First-principles data

| Crystal | Symmetry | Case | Functional | Remark | Result |
|---|---|---|---|---|---|
| HfZr$_5$N$_3$ | Cmmm | neutral Zr vacancy (site 2 of 4), 36-atom supercell | PBEsol | - | density of states within about 0.4 eV of the Fermi energy 0.578 states/eV per atom |
| CaAu$_2$Si$_2$ | I4/mmm | (100) surface plane, 12.9 Å slab | PET-OMat-S (machine-learned potential) | - | surface formation energy 0.81 J m-2 |
| In2Ge2O7 | Fd-3m | Ca substituting for In, 1 in 8 | PBEsol | - | net magnetic moment of the simulation cell (spin only) 0.999 μB; maximum atom-resolved spin moment 0.067 μB |
| HfTaNb$_6$ | Amm2 | substitutional Mn impurity at the Ta site, x_Mn = 25% | r²SCAN | - | lattice parameter along the a axis 4.639 Å; lattice parameter b 6.685 Å; unit cell dimension c 9.411 Å; doped-site bond distance d$_{avg}$, averaged over the 14 nearest neighbours 3.009 Å; lattice volume change on a per-atom basis -1.449 % |
| SrRuFeO$_6$ | P312 | substitutional Mn impurity at the Fe site, 1 out of 6 | r²SCAN | - | maximum atom-resolved spin moment 2.586 μB |
| NiCu$_2$Sn$_4$ | C2/m | (010) surface plane, 10.3 Å slab | HSE12 | - | density of states within about 0.2 eV of the Fermi energy 0.277 states/eV per atom |
| MgZn$_6$O$_7$ | R3m | neutral H interstitial, 42-atom host supercell, chemical potentials taken from the elemental phases | PBEsol | - | formation energy 1.17 eV |
| Mg$_2$PbMnO$_6$ | R3 | neutral Mg vacancy (site 2 of 2), 40-atom host supercell, chemical potentials taken from the elemental phases | HSE06 | doubtful: it includes the strain energy of another functional's geometry | formation energy 9.69 eV |
| MgPtPd$_4$ | Cmmm | (100) surface plane, 5.9 Å slab | r²SCAN | - | density of states within about 0.2 eV of the Fermi energy 1.087 states/eV per atom |
| MgScNi | P-62m | - | PBEsol | - | mean atomic volume 17.1 Å³ per atom |
| AgSe$_2$O$_5$ | P-1 | - | rVV10 | - | lattice parameter along the a axis 5.650 Å; lattice parameter b 6.805 Å; unit cell dimension c 7.491 Å |
| SrCaWO5 | P1 | - | HSE06+BSE | - | E$_B$ of the lowest-lying direct exciton 1.870 eV; energy of the first bright exciton 3.619 eV; refractive index n at 589 nm with electron-hole interaction 2.019 |
| α-uranium trioxide | P-3m1 | (10-10) surface plane, 16.3 Å slab | r²SCAN+D3(BJ) | - | E$_{vac}$ − E$_{VBM}$ 7.67 eV |
| TaW$_2$Mo | P4mm | neutral Mo vacancy, 32-atom supercell | MS0 | - | density of states within about 0.4 eV of the Fermi energy 0.552 states/eV per atom |
| RbKCaH4 | I4mm | neutral Ca vacancy, 35-atom cell | r²SCAN | - | net magnetic moment of the simulation cell (spin only) 2 μB; maximum atom-resolved spin moment 0.310 μB |
| Pd$_{13}$Te$_3$ | Fd-3m | substitutional Cd impurity at the Pd site (next to 10 Pd and 4 Te), 1 out of 26 | HISS | - | density of states within about 0.4 eV of the Fermi energy 0.387 states/eV per atom |
| V$_5$Mn$_6$Ge | Cmmm | (010) surface plane, 12.0 Å slab | BEEF-vdW | doubtful | density of states within about 0.2 eV of the Fermi energy 0.882 states/eV per atom; spin polarization around the Fermi energy -27.51 % |
| NbMo$_2$ReTe$_8$ | Pmm2 | substitutional As impurity at the Te site (site 4 of 4), 1 out of 32 | rVV10 | - | substitution energy 0.65 eV |
| La$_2$Pd$_2$Pt$_2$AgGa$_3$ | I2$_1$2$_1$2$_1$ | - | optB88-vdW | - | density of states within about 0.4 eV of the Fermi energy 0.580 states/eV per atom |
| FeCoPt$_4$Ni$_3$ | Cm | - | PBEsol | - | mean atomic volume 12.7 Å³ per atom |
| V$_2$IrC | P6$_3$/mmc | - | r²SCAN | - | density of states within about 0.4 eV of the Fermi energy 0.571 states/eV per atom |
| Ti$_2$MoSi$_2$ | P4/mbm | neutral Ti on the Mo site, 40-atom host supercell, chemical potentials taken from the elemental phases | HSE06 | doubtful: it includes the strain energy of another functional's geometry | formation energy -0.34 eV |
| WCrB | Pnma | - | MACE-MPA-0 (machine-learned potential) | - | mean atomic volume 10.6 Å³ per atom |
| scheelite thulium vanadate | - | - | HSE06 | - | total magnetic moment per atom 0.33 μ_B/atom |